First-principles data

Compound, Case, Functional, Remark, ΔQ (-1/-2) [amu^½ Å], ΔR_max between charge states -1 and -2 [angstrom]
4H-silicon carbide, "complex formed by a silicon-site vacancy and scandium on the silicon site, hk configuration on the Si sublattice, M = 2 μB (q = -1) and 3 μB (q = -2), metastable geometry in the -1 charge state", HSE06 hybrid DFT, the same atoms are lower as another defect; may be a broken-symmetry spin state; the spin is unsure; the pair isn't bound at some charges, 0.64, 0.08